Li2ZnSiSeSTe2 (space group P1) by GGA-PBEsol → bulk modulus 38 GPa
actinium lanthanum sulfide (AcLaS₄) (space group Cm) by PET-OMat-S (machine-learned potential) → bulk modulus 58 GPa
intermetallic Ir₃Sn₄ (space group R3̄m) by PET-OMAD-S (machine-learned potential) → bulk modulus 144 GPa
strontium gold phosphide (SrAuP) (space group P2₁3) by SevenNet-0 (machine-learned potential) → bulk modulus 52 GPa
intermetallic Lu₂Ni₂Sn (space group P4/mbm) by PET-OMat-S (machine-learned potential) → bulk modulus 94 GPa
copper oxide (Cu₅O₈) (space group F4̄3m) by GGA-PBEsol → bulk modulus 125 GPa